Relaxed structures from a DFT study of Ni on La's site in La2O3 (P-3m1)

They can include metastable forms and reference structures, such as a clean host or a free molecule. Learned potentials proposed many of the starting structures, and made any amorphous part.

A periodic cell (La47NiO72, charge -3), relaxed in HSE06:
120
Lattice="0 13.6321 0 11.8057 -6.816 0 0 -6.816 -12.254" pbc="T T T"
O 5.835 -3.451 -12.251
O 9.867 -10.224 -12.24
O 7.907 -6.836 -12.197
O 9.815 -3.431 -12.24
O 1.946 -3 -12.193
O 11.513 -0.135 -12.17
O 7.793 -0.045 -12.21
O 3.938 0.053 -12.236
O 5.922 3.337 -12.224
O 4.187 -6.961 -12.045
La 11.794 -11.313 -10.818
La 9.805 -7.958 -10.76
La 3.957 -4.539 -10.796
La 9.849 -1.126 -10.751
La 1.993 5.758 -10.848
La 5.888 -7.957 -10.726
La 7.879 -4.567 -10.739
La 11.796 -4.517 -10.732
La 1.977 -1.103 -10.73
La 5.91 -1.147 -10.742
La 7.849 2.241 -10.735
La 3.943 2.273 -10.72
O 1.956 -5.593 -10.197
O 7.871 -9.147 -10.09
O 11.788 -9.041 -10.081
O 5.92 -5.655 -10.051
O 9.855 -5.678 -10.073
O 3.946 -2.262 -10.056
O 7.858 -2.316 -10.088
O 1.956 1.218 -10.107
O 9.833 1.169 -10.078
O 0.039 4.55 -10.091
O 3.898 4.508 -10.067
O 5.881 1.123 -10.041
O 11.797 -11.328 -8.372
O 9.757 -7.98 -8.377
O 1.982 5.812 -8.447
O 5.895 -7.95 -8.285
O 7.873 -4.554 -8.28
O 3.944 -4.544 -8.334
O 5.956 -1.166 -8.329
O 9.833 -1.117 -8.289
O 7.868 2.247 -8.278
O 11.796 -4.52 -8.241
O 1.977 -1.079 -8.229
O 3.919 2.258 -8.212
La 11.77 -9.037 -7.66
La 7.893 -2.289 -7.653
La 9.867 1.156 -7.666
La 7.838 4.52 -7.658
La 0.072 4.618 -7.684
La 3.865 4.579 -7.662
La 1.948 8.026 -7.707
La 5.899 -5.677 -7.648
La 9.838 -5.733 -7.64
La 3.958 -2.257 -7.642
La 5.898 1.095 -7.613
La 1.934 1.178 -7.57
O 11.475 -6.991 -6.282
O 1.948 3.843 -6.314
O 1.98 -3.428 -6.158
O 4.211 -0.162 -6.161
O 0.036 6.912 -6.199
O 7.843 -6.854 -6.127
O 5.914 -3.441 -6.123
O 9.815 -3.4 -6.055
O 7.889 -0.024 -6.089
O 5.949 3.386 -6.085
O 9.857 3.421 -6.131
O 3.922 6.828 -6.116
O 1.877 1.231 -5.118
La 1.989 5.74 -4.657
La 9.825 -7.97 -4.643
La 7.86 -4.563 -4.601
La 3.942 -4.545 -4.611
La 11.704 -4.454 -4.619
La 2.033 -1.061 -4.592
La 5.902 -1.141 -4.589
La 9.817 -1.118 -4.609
La 3.942 2.208 -4.579
La 7.87 2.264 -4.6
La 5.884 5.639 -4.602
La 0.02 9.148 -4.615
O 9.814 -5.712 -3.996
O 3.94 -2.311 -3.967
O 0.051 -2.209 -3.969
O 9.865 1.158 -3.958
O 3.913 4.496 -3.969
O 0.014 4.633 -4.014
O 1.961 8.022 -3.952
O 7.903 -2.305 -3.938
O 5.951 1.135 -3.948
O 7.841 4.52 -3.942
O 5.898 7.921 -3.949
O 11.662 -4.427 -2.308
O 7.884 -4.583 -2.156
O 5.988 -1.193 -2.151
O 9.85 -1.12 -2.164
O 1.987 -0.998 -2.204
Ni 2.933 0.6 -2.229
O 3.855 2.215 -2.19
O 5.866 5.642 -2.161
O 9.81 5.656 -2.201
O 1.991 5.75 -2.228
O 3.949 9.105 -2.171
O 0.001 9.162 -2.184
O 7.86 2.256 -2.146
La 0.065 4.538 -1.554
La 9.928 -5.691 -1.55
La 7.922 -2.314 -1.51
La 3.94 -2.204 -1.534
La 5.841 1.075 -1.522
La 9.87 1.163 -1.515
La 3.849 4.482 -1.532
La 7.856 4.528 -1.52
La 5.886 7.931 -1.508
La 1.961 8.003 -1.52
La 0.045 11.472 -1.537
O 1.975 10.331 -0.081
O 0.005 6.932 -0.034

A periodic cell (La47NiO72, charge -2, net moment 1 μB), relaxed in HSE06:
120
Lattice="0 13.6321 0 11.8057 -6.816 0 0 -6.816 -12.254" pbc="T T T"
O 0.016 0.105 -12.252
O 9.871 -10.229 -12.224
O 7.881 -6.81 -12.234
O 9.819 -3.437 -12.243
O 7.809 -0.032 -12.208
O 3.913 0.066 -12.235
O 1.975 -3.032 -12.148
O 11.542 -0.168 -12.131
La 11.796 -11.318 -10.8
La 5.874 -7.951 -10.761
La 9.814 -7.957 -10.754
La 3.913 -4.488 -10.806
La 1.925 5.744 -10.842
La 7.87 -4.564 -10.738
La 11.803 -4.543 -10.713
La 1.971 -1.097 -10.713
La 5.923 -1.134 -10.742
La 9.848 -1.133 -10.735
La 3.916 2.273 -10.715
La 7.861 2.251 -10.737
O 1.959 -5.617 -10.178
O 7.836 -9.111 -10.119
O 11.783 -9.047 -10.066
O 5.869 -5.669 -10.107
O 9.843 -5.686 -10.065
O 7.859 -2.318 -10.082
O 3.956 -2.245 -10.054
O 5.885 1.143 -10.062
O 9.832 1.17 -10.068
O 0.026 4.526 -10.065
O 3.89 4.553 -10.115
O 1.959 1.205 -10.04
O 9.76 -7.984 -8.361
O 1.958 5.787 -8.419
O 5.884 -7.946 -8.323
O 7.851 -4.569 -8.295
O 0.001 -4.518 -8.345
O 3.927 -4.528 -8.33
O 5.965 -1.15 -8.333
O 9.835 -1.122 -8.274
O 7.87 2.269 -8.286
O 11.804 -4.546 -8.219
O 1.977 -1.081 -8.212
O 3.92 2.273 -8.231
La 11.774 -9.039 -7.651
La 5.876 -5.68 -7.672
La 7.893 -2.3 -7.654
La 9.86 1.155 -7.659
La 7.827 4.54 -7.667
La 0.053 4.583 -7.657
La 3.862 4.582 -7.679
La 1.953 8.003 -7.7
La 9.834 -5.726 -7.63
La 3.97 -2.24 -7.641
La 5.897 1.107 -7.627
La 1.951 1.174 -7.53
O 1.977 3.735 -6.291
O 11.538 -6.966 -6.249
O 4.206 -0.13 -6.177
O 0.031 6.883 -6.167
O 7.836 -6.863 -6.132
O 1.978 -3.384 -6.101
O 5.912 -3.421 -6.126
O 9.807 -3.423 -6.083
O 7.881 -0.008 -6.082
O 5.911 3.394 -6.077
O 9.847 3.41 -6.112
O 3.925 6.828 -6.138
O 1.954 1.165 -4.843
La 9.826 -7.978 -4.633
La 7.871 -4.564 -4.604
La 3.944 -4.543 -4.619
La 11.738 -4.504 -4.59
La 2.003 -1.148 -4.593
La 5.935 -1.143 -4.614
La 9.838 -1.128 -4.607
La 3.984 2.265 -4.589
La 7.885 2.264 -4.608
La 1.983 5.722 -4.648
La 5.895 5.656 -4.602
La 0.017 9.121 -4.613
O 9.817 -5.718 -3.985
O 9.863 1.141 -3.955
O 3.923 4.512 -3.953
O 0.019 4.592 -4.011
O 5.904 7.932 -3.953
O 1.971 7.998 -3.965
O 3.955 -2.283 -3.95
O 7.913 -2.305 -3.942
O 5.931 1.134 -3.932
O 7.842 4.524 -3.944
O 0.036 11.4 -3.949
O 11.691 -4.464 -2.278
O 7.89 -4.577 -2.151
O 5.976 -1.173 -2.175
O 9.867 -1.134 -2.156
O 1.998 -1.046 -2.169
O 3.881 2.218 -2.162
O 7.888 2.268 -2.165
O 1.98 5.725 -2.223
O 5.873 5.657 -2.155
O 9.818 5.656 -2.193
O 0.006 9.137 -2.187
O 3.949 9.081 -2.192
Ni 2.97 0.567 -1.7
La 9.921 -5.699 -1.537
La 3.973 -2.278 -1.526
La 7.916 -2.304 -1.52
La 5.921 1.104 -1.519
La 9.879 1.156 -1.511
La 0.065 4.51 -1.545
La 3.864 4.495 -1.519
La 7.862 4.536 -1.515
La 5.896 7.934 -1.51
La 1.964 7.98 -1.519
La 0.031 11.436 -1.519
O 4.078 -0.089 -0.038
O 5.864 3.388 -0.005
O 5.89 10.198 -0.016
O 1.968 10.259 -0.05

A periodic cell (La47NiO72, charge -1, net moment 2 μB), relaxed in HSE06:
120
Lattice="0 13.6321 0 11.8057 -6.816 0 0 -6.816 -12.254" pbc="T T T"
O 7.9 -6.848 -12.214
O 9.811 -3.428 -12.229
O 1.968 -3.052 -12.185
O 11.527 -0.154 -12.171
O 7.84 -0.029 -12.225
O 3.922 0.055 -12.234
O 5.932 3.38 -12.223
O 4.217 -6.979 -12.147
La 11.804 -11.346 -10.788
La 3.94 -4.539 -10.782
La 1.975 5.715 -10.802
La 5.906 -7.956 -10.737
La 9.838 -7.948 -10.747
La 7.873 -4.574 -10.739
La 11.782 -4.52 -10.743
La 1.971 -1.113 -10.746
La 5.896 -1.132 -10.744
La 9.836 -1.136 -10.746
La 7.866 2.244 -10.737
La 3.96 2.288 -10.738
O 1.966 -5.646 -10.159
O 7.915 -9.136 -10.088
O 11.787 -9.078 -10.066
O 5.906 -5.656 -10.051
O 9.845 -5.683 -10.075
O 3.955 -2.269 -10.059
O 7.824 -2.317 -10.096
O 5.898 1.13 -10.067
O 1.964 1.222 -10.082
O 9.839 1.163 -10.06
O 0.028 4.54 -10.066
O 3.909 4.53 -10.058
O 1.97 5.745 -8.352
O 5.913 -7.953 -8.27
O 9.809 -7.957 -8.314
O 7.873 -4.559 -8.283
O 0.005 -4.537 -8.321
O 3.931 -4.544 -8.311
O 11.793 -4.535 -8.278
O 1.97 -1.099 -8.268
O 5.928 -1.143 -8.305
O 9.825 -1.133 -8.279
O 3.944 2.272 -8.27
O 7.869 2.255 -8.277
La 11.793 -9.07 -7.662
La 3.946 -2.261 -7.659
La 7.876 -2.292 -7.655
La 9.854 1.144 -7.652
La 1.961 1.171 -7.659
La 7.868 4.524 -7.65
La 0.033 4.574 -7.668
La 3.901 4.566 -7.662
La 1.963 7.985 -7.672
La 5.893 -5.676 -7.647
La 9.841 -5.701 -7.639
La 5.902 1.116 -7.634
O 11.704 -6.848 -6.187
O 4.026 -0.034 -6.161
O 1.961 3.537 -6.228
O 7.887 -6.823 -6.082
O 1.967 -3.394 -6.133
O 5.899 -3.407 -6.113
O 9.829 -3.418 -6.096
O 7.856 -0.009 -6.075
O 5.912 3.389 -6.092
O 9.852 3.421 -6.115
O 0.017 6.835 -6.127
O 3.917 6.819 -6.109
La 11.759 -4.512 -4.675
La 1.978 -1.135 -4.675
La 3.966 2.278 -4.666
La 9.826 -7.953 -4.624
La 7.877 -4.561 -4.59
La 3.939 -4.525 -4.595
La 5.919 -1.142 -4.623
La 9.84 -1.133 -4.597
La 7.857 2.257 -4.587
La 11.804 2.303 -4.596
La 1.97 5.711 -4.632
La 5.892 5.67 -4.593
O 1.948 1.168 -4.296
O 3.91 -2.248 -3.963
O 0.005 4.535 -3.967
O 3.925 4.509 -3.961
O 1.965 7.991 -3.955
O 0.037 11.4 -3.959
O 9.862 -5.67 -3.948
O 7.891 -2.29 -3.945
O 5.877 1.142 -3.945
O 9.845 1.143 -3.942
O 7.852 4.528 -3.945
O 5.896 7.947 -3.941
Ni 1.942 1.166 -2.292
O 5.931 -1.153 -2.206
O 9.864 -1.146 -2.157
O 1.995 -0.851 -2.214
O 3.721 2.122 -2.206
O 0.19 2.172 -2.21
O 1.972 5.722 -2.225
O 5.868 5.656 -2.154
O 9.813 5.667 -2.209
O 0 9.144 -2.163
O 3.936 9.133 -2.162
O 7.896 -4.567 -2.149
O 7.838 2.251 -2.146
La 9.935 -5.696 -1.522
La 7.886 -2.284 -1.521
La 3.897 -2.166 -1.53
La 5.795 1.112 -1.52
La 9.849 1.146 -1.512
La 0.068 4.49 -1.53
La 3.858 4.46 -1.531
La 7.858 4.534 -1.524
La 1.966 7.981 -1.527
La 5.892 7.951 -1.51
La 0.049 11.477 -1.532
O 9.953 -3.466 -0.057
O 5.769 3.335 -0.059
O 1.967 10.39 -0.086
O 0.017 6.872 -0.001

A periodic cell (La47NiO72, net moment 3 μB), relaxed in HSE06:
120
Lattice="0 13.6321 0 11.8057 -6.816 0 0 -6.816 -12.254" pbc="T T T"
O 4.243 -6.987 -12.169
O 7.856 -6.827 -12.242
O 1.967 -3.026 -12.188
O 11.498 -0.171 -12.169
O 7.885 -0.011 -12.242
La 9.855 -7.948 -10.75
La -0.001 -4.543 -10.78
La 3.936 -4.543 -10.78
La 5.886 -1.132 -10.75
La 1.967 5.707 -10.797
La 5.914 -7.955 -10.737
La 7.86 -4.579 -10.738
La 11.774 -4.514 -10.746
La 1.967 -1.117 -10.744
La 9.827 -1.139 -10.737
La 7.881 2.237 -10.738
La 3.967 2.302 -10.746
O 1.968 -5.657 -10.158
O 7.931 -9.14 -10.112
O 11.781 -9.093 -10.061
O 9.837 -5.682 -10.097
O 3.96 -2.277 -10.061
O 7.81 -2.324 -10.111
O 5.904 1.134 -10.097
O 1.968 1.231 -10.114
O 0.025 4.536 -10.061
O 3.91 4.536 -10.061
O 5.902 -5.653 -10.045
O 9.839 1.163 -10.045
O 5.927 -7.955 -8.263
O 9.817 -7.952 -8.32
O 0.009 -4.552 -8.304
O 3.926 -4.552 -8.304
O 7.869 -4.556 -8.284
O 11.791 -4.542 -8.291
O 1.968 -1.1 -8.268
O 5.924 -1.136 -8.321
O 9.813 -1.139 -8.263
O 3.949 2.274 -8.291
O 7.872 2.26 -8.284
O 1.968 5.731 -8.342
La 11.79 -9.085 -7.668
La 3.951 -2.269 -7.668
La 7.858 -2.292 -7.654
La 1.968 1.173 -7.694
La 7.882 4.524 -7.654
La 0.023 4.569 -7.669
La 3.912 4.569 -7.669
La 1.968 7.969 -7.665
La 5.89 -5.675 -7.641
La 9.833 -5.698 -7.647
La 5.908 1.118 -7.647
La 9.85 1.141 -7.641
O 11.726 -6.833 -6.157
O 4.015 -0.017 -6.157
O 1.968 3.487 -6.206
O 7.922 -6.81 -6.071
O 1.968 -3.374 -6.12
O 5.88 -3.384 -6.118
O 9.849 -3.442 -6.091
O 7.819 0.006 -6.071
O 5.892 3.374 -6.091
O 9.861 3.432 -6.118
O 0.017 6.798 -6.106
O 3.918 6.798 -6.106
La 11.772 -4.528 -4.715
La 1.967 -1.153 -4.727
La 3.969 2.288 -4.715
La 9.831 -7.948 -4.62
La 7.895 -4.565 -4.58
La 3.938 -4.516 -4.588
La 5.909 -1.132 -4.62
La 9.852 -1.146 -4.588
La 7.846 2.251 -4.581
La 11.803 2.3 -4.588
La 1.968 5.7 -4.628
La 5.888 5.67 -4.588
O 1.968 1.147 -4.246
O 7.89 -2.289 -3.951
O 7.851 4.527 -3.951
O 1.968 7.986 -3.959
O 9.895 -5.651 -3.912
O 3.879 -2.234 -3.934
O 9.842 1.135 -3.946
O 5.846 1.165 -3.912
O 0.004 4.491 -3.937
O 3.931 4.491 -3.937
O 5.899 7.951 -3.946
O 0.056 11.398 -3.934
Ni 1.968 1.145 -2.31
O 5.934 -1.154 -2.219
O 9.867 -1.154 -2.152
O 1.968 -0.707 -2.176
O 0.363 2.07 -2.17
O 3.572 2.071 -2.17
O 11.804 2.314 -2.157
O 1.967 5.726 -2.233
O 5.874 5.662 -2.152
O 9.806 5.662 -2.219
O 3.937 9.13 -2.157
O 7.899 -4.567 -2.143
O 7.842 2.249 -2.143
La 9.927 -5.719 -1.498
La 7.882 -2.284 -1.531
La 3.923 -2.175 -1.508
La 5.814 1.097 -1.498
La 9.845 1.137 -1.516
La 0.081 4.496 -1.509
La 3.854 4.496 -1.509
La 7.858 4.532 -1.531
La 1.968 7.976 -1.532
La 5.896 7.953 -1.516
La 0.012 11.457 -1.508
O 10.004 -3.505 -0.09
O 5.737 3.311 -0.09
O 1.968 10.43 -0.11
O 9.852 3.414 0
O 0.013 6.819 -0.01
O 3.922 6.818 -0.01
O 5.889 10.23 0

A periodic cell (La47NiO72, charge +1, net moment 4 μB), relaxed in HSE06:
120
Lattice="0 13.6321 0 11.8057 -6.816 0 0 -6.816 -12.254" pbc="T T T"
O 7.86 -6.824 -12.252
O 7.881 -0.008 -12.252
O 9.84 -3.407 -12.239
O 1.968 -3.27 -12.177
O 5.902 3.409 -12.239
O 4.26 -6.946 -12.127
O 11.48 -0.134 -12.129
La 11.764 -11.438 -10.765
La 9.873 -7.965 -10.755
La 3.977 -4.624 -10.765
La 5.867 -1.149 -10.755
La 1.968 5.699 -10.781
La 5.933 -7.956 -10.722
La 7.884 -4.575 -10.729
La 11.768 -4.493 -10.746
La 9.808 -1.141 -10.722
La 1.967 -1.031 -10.726
La 7.857 2.241 -10.729
La 3.974 2.323 -10.747
O 7.945 -9.137 -10.096
O 1.967 -5.674 -10.143
O 9.855 -5.69 -10.101
O 0.044 -2.309 -10.132
O 3.891 -2.309 -10.132
O 7.796 -2.321 -10.096
O 5.886 1.126 -10.1
O 1.968 1.207 -10.131
O 0.012 4.543 -10.057
O 3.924 4.543 -10.057
O 5.941 -5.665 -10.022
O 9.801 1.151 -10.023
O 11.801 -11.388 -8.312
O 9.862 -7.965 -8.337
O 3.94 -4.573 -8.311
O 7.891 -4.552 -8.268
O 11.804 -4.533 -8.298
O 1.967 -1.078 -8.323
O 5.878 -1.149 -8.337
O 3.937 2.283 -8.298
O 7.85 2.264 -8.268
O 1.968 5.716 -8.333
O 5.942 -7.957 -8.24
O 9.799 -1.142 -8.24
La 0.011 -2.294 -7.687
La 3.924 -2.294 -7.687
La 7.83 -2.288 -7.652
La 1.968 1.176 -7.672
La 7.911 4.528 -7.652
La 0.012 4.574 -7.659
La 3.923 4.574 -7.66
La 1.967 7.955 -7.659
La 5.911 -5.673 -7.624
La 9.854 -5.703 -7.649
La 5.887 1.113 -7.649
La 9.831 1.143 -7.624
O 11.774 -6.815 -6.15
O 1.968 -3.354 -6.161
O 1.967 3.479 -6.159
O 7.955 -6.81 -6.07
O 5.855 -3.373 -6.13
O 9.871 -3.447 -6.069
O 3.967 0.001 -6.15
O 7.786 0.006 -6.071
O 5.87 3.368 -6.07
O 9.885 3.442 -6.131
O 0.024 6.796 -6.099
O 3.911 6.796 -6.098
La 11.782 -4.51 -4.701
La 1.968 -1.129 -4.709
La 3.959 2.305 -4.701
La 9.849 -7.945 -4.614
La 7.918 -4.559 -4.58
La 3.945 -4.514 -4.581
La 5.891 -1.129 -4.614
La 9.83 -1.135 -4.611
La 7.823 2.258 -4.58
La 11.796 2.302 -4.581
La 1.968 5.698 -4.61
La 5.911 5.682 -4.611
O 1.967 1.165 -4.18
O 7.874 -2.283 -3.958
O 9.832 1.147 -3.959
O 7.866 4.533 -3.959
O 5.909 7.964 -3.958
O 9.921 -5.644 -3.89
O 11.788 -2.302 -3.921
O 3.867 -2.234 -3.918
O 5.82 1.172 -3.89
O 3.954 4.514 -3.921
O 1.968 7.979 -3.942
O 0.068 11.398 -3.919
Ni 1.967 1.163 -2.258
O 7.901 -4.559 -2.151
O 5.917 -1.151 -2.207
O 9.842 -1.136 -2.17
O 7.84 2.257 -2.151
O 1.968 5.687 -2.177
O 5.899 5.68 -2.17
O 9.823 5.665 -2.208
O 1.967 -0.696 -2.127
O 0.389 2.124 -2.074
O 3.546 2.123 -2.075
O 11.8 2.316 -2.144
O 3.941 9.133 -2.143
La 9.917 -5.712 -1.483
La 7.864 -2.277 -1.528
La 11.794 -2.264 -1.538
La 3.914 -2.17 -1.502
La 5.824 1.104 -1.482
La 9.826 1.155 -1.522
La 7.877 4.538 -1.528
La 3.947 4.551 -1.538
La 1.968 7.975 -1.53
La 5.915 7.971 -1.521
La 0.02 11.462 -1.502
O 9.969 -3.481 -0.092
O 5.771 3.335 -0.092
O 1.967 10.418 -0.086
O 0.023 6.779 -0.021
O 3.912 6.78 -0.02

A periodic cell (La47NiO72, charge +2, net moment 5 μB), relaxed in HSE06:
120
Lattice="0 13.6321 0 11.8057 -6.816 0 0 -6.816 -12.254" pbc="T T T"
O 0.003 -0.036 -12.252
O 9.834 -3.423 -12.247
O 4.068 -6.924 -12.133
O 1.938 -3.232 -12.138
O 11.523 -0.156 -12.074
La 11.763 -11.445 -10.763
La 3.917 -4.555 -10.782
La 11.757 -4.52 -10.75
La 3.967 2.365 -10.76
La 1.86 5.698 -10.779
La 6.02 -7.964 -10.713
La 9.928 -7.967 -10.739
La 7.87 -4.553 -10.731
La 5.892 -1.134 -10.749
La 9.801 -1.142 -10.703
La 1.995 -1.048 -10.722
La 7.884 2.256 -10.745
O 7.95 -9.094 -10.102
O 1.96 -5.676 -10.126
O 5.89 -5.669 -10.093
O 9.828 -5.701 -10.1
O 0.063 -2.318 -10.123
O 3.93 -2.293 -10.11
O 7.801 -2.313 -10.069
O 1.989 1.209 -10.148
O 5.888 1.156 -10.131
O 3.94 4.628 -10.146
O 11.775 -2.302 -10.036
O 9.799 1.145 -10.017
O 11.799 -11.393 -8.296
O 9.91 -7.959 -8.304
O 5.968 -7.949 -8.302
O 3.925 -4.568 -8.298
O 7.867 -4.558 -8.279
O 11.794 -4.557 -8.312
O 1.98 -1.084 -8.326
O 5.886 -1.12 -8.328
O 3.948 2.335 -8.311
O 7.865 2.291 -8.291
O 1.936 5.694 -8.34
O 9.786 -1.136 -8.21
La 5.894 -5.668 -7.651
La 0.05 -2.312 -7.67
La 3.936 -2.293 -7.667
La 5.916 1.136 -7.697
La 1.964 1.177 -7.709
La 3.93 4.631 -7.719
La 1.957 7.941 -7.656
La 9.835 -5.684 -7.642
La 7.816 -2.289 -7.634
La 11.787 -2.268 -7.634
La 9.827 1.147 -7.617
La 7.935 4.551 -7.629
O 1.964 -3.359 -6.158
O 5.843 -3.367 -6.152
O 7.959 -6.827 -6.092
O 9.866 -3.465 -6.082
O 3.951 0.049 -6.127
O 0.103 0.067 -6.059
O 7.735 0.065 -6.055
O 1.976 3.428 -6.138
O 5.894 3.413 -6.092
O 9.871 3.435 -6.112
O 3.933 6.725 -6.124
O 0.031 6.765 -6.08
La 3.977 2.319 -4.894
La 1.97 -1.071 -4.659
La 9.851 -7.954 -4.596
La 7.922 -4.557 -4.584
La 3.946 -4.517 -4.599
La 5.88 -1.082 -4.595
La 9.847 -1.147 -4.597
La 0.031 2.253 -4.646
La 7.84 2.263 -4.588
La 1.97 5.661 -4.594
La 5.9 5.662 -4.599
La 0.009 9.109 -4.584
O 7.851 -2.264 -3.964
O 9.842 1.134 -3.962
O 2.106 1.229 -3.97
O 7.873 4.54 -3.952
O 1.986 7.953 -3.954
O 5.909 7.959 -3.972
O 9.913 -5.656 -3.894
O 11.792 -2.33 -3.909
O 3.871 -2.242 -3.921
O 3.948 4.422 -3.856
O 0.079 11.399 -3.913
O 5.771 1.238 -3.838
O 7.901 -4.554 -2.158
O 9.844 -1.151 -2.161
O 5.881 -1.115 -2.176
O 7.865 2.253 -2.169
O 1.96 5.668 -2.171
O 5.895 5.687 -2.176
O 9.834 5.664 -2.195
O 0.006 9.111 -2.154
O 3.942 9.114 -2.153
O 1.958 -0.743 -2.059
Ni 1.939 1.131 -2.08
O 0.324 2.079 -2.051
La 9.902 -5.72 -1.483
La 7.848 -2.272 -1.538
La 11.798 -2.305 -1.528
La 3.9 -2.245 -1.535
La 5.925 1.147 -1.476
La 9.848 1.143 -1.526
La 7.874 4.541 -1.518
La 3.95 4.576 -1.487
La 1.969 7.948 -1.531
La 5.925 7.957 -1.532
La 0.009 11.429 -1.496
O 3.418 1.988 -1.356
O 9.946 -3.484 -0.053
O 5.867 3.392 -0.103
O 3.916 6.73 -0.061
O 1.966 10.372 -0.078
O 5.906 -3.366 0
O 7.781 0.021 -0.043
O 7.884 6.812 -0.001

A periodic cell (La47NiO72, charge +3, net moment 6 μB), relaxed in HSE06:
120
Lattice="0 13.6321 0 11.8057 -6.816 0 0 -6.816 -12.254" pbc="T T T"
O 7.909 -0.008 -12.244
O 4.145 -6.938 -12.088
O 1.965 -3.212 -12.135
O 11.628 -0.104 -12.13
La 3.92 -4.545 -10.789
La 1.94 5.668 -10.79
La 6.01 -7.995 -10.691
La 9.902 -7.94 -10.748
La 0.005 -4.556 -10.749
La 7.832 -4.564 -10.716
La 11.764 -4.522 -10.748
La 9.758 -1.192 -10.686
La 1.995 -1.053 -10.716
La 5.896 -1.124 -10.748
La 7.931 2.24 -10.742
La 3.969 2.314 -10.745
O 7.938 -9.106 -10.101
O 1.969 -5.7 -10.137
O 5.878 -5.696 -10.081
O 9.807 -5.673 -10.106
O 0.045 -2.291 -10.121
O 3.94 -2.286 -10.11
O 7.829 -2.304 -10.064
O 11.782 -2.264 -10.083
O 9.876 1.105 -10.084
O 1.975 1.195 -10.133
O 5.928 1.161 -10.13
O 3.952 4.578 -10.111
O 5.971 -7.974 -8.281
O 9.89 -7.938 -8.318
O 0.018 -4.561 -8.315
O 3.919 -4.571 -8.297
O 7.829 -4.548 -8.259
O 11.781 -4.537 -8.329
O 1.978 -1.092 -8.3
O 5.892 -1.116 -8.331
O 3.953 2.294 -8.309
O 7.923 2.275 -8.297
O 1.956 5.657 -8.313
O 9.778 -1.144 -8.246
La 0.02 -2.302 -7.684
La 3.951 -2.299 -7.689
La 5.943 1.145 -7.682
La 1.953 1.188 -7.716
La 3.95 4.584 -7.692
La 1.969 7.906 -7.664
La 5.872 -5.697 -7.639
La 9.816 -5.661 -7.639
La 7.81 -2.278 -7.604
La 11.778 -2.265 -7.646
La 9.874 1.131 -7.627
La 7.953 4.547 -7.621
O 7.963 -6.831 -6.09
O 9.844 -3.442 -6.099
O 1.97 -3.32 -6.118
O 5.795 -3.325 -6.1
O 3.924 0.037 -6.085
O 7.73 0.048 -6.053
O 0.088 0.074 -6.056
O 1.962 3.318 -6.086
O 5.877 3.349 -6.088
O 9.932 3.469 -6.122
O 3.933 6.718 -6.135
O 0.007 6.779 -6.132
La 1.967 -1.115 -4.822
La 3.938 2.276 -4.824
La 9.86 -7.943 -4.583
La 3.93 -4.491 -4.586
La 7.897 -4.549 -4.594
La 9.833 -1.154 -4.596
La 5.848 -1.092 -4.565
La 0.054 2.24 -4.609
La 7.822 2.248 -4.58
La 1.975 5.667 -4.587
La 5.897 5.658 -4.592
La 0.005 9.121 -4.59
O 7.835 -2.262 -3.956
O 9.837 1.135 -3.973
O 7.882 4.535 -3.959
O 1.976 7.953 -3.968
O 5.895 7.955 -3.98
O 9.894 -5.638 -3.896
O 11.798 -2.326 -3.914
O 0.124 -2.205 -3.858
O 3.936 4.423 -3.863
O 3.791 -2.201 -3.825
O 2.09 1.083 -3.821
O 5.765 1.231 -3.807
O 7.877 -4.549 -2.164
O 9.835 -1.151 -2.166
O 5.871 -1.114 -2.157
O 7.865 2.251 -2.162
O 11.797 2.276 -2.17
O 1.961 5.682 -2.172
O 5.901 5.685 -2.173
O 9.841 5.686 -2.178
O 3.944 9.106 -2.161
O 0.264 2.127 -2.02
Ni 1.889 1.191 -1.943
La 9.845 -5.673 -1.516
La 3.936 -2.293 -1.463
La 7.838 -2.263 -1.532
La 11.797 -2.281 -1.523
La 9.838 1.127 -1.534
La 5.933 1.151 -1.453
La 7.877 4.543 -1.522
La 11.768 4.532 -1.482
La 3.934 4.591 -1.482
La 1.963 7.959 -1.524
La 5.908 7.954 -1.535
O 1.803 -0.565 -1.357
O 3.37 2.133 -1.336
O 5.9 3.376 -0.064
O 1.98 10.277 -0.075
O 9.91 -3.471 -0.041
O 5.847 -3.346 -0.048
O 7.786 0.024 -0.036
O 11.794 -0.023 0
O 9.871 3.454 -0.025
O 3.927 6.759 -0.033
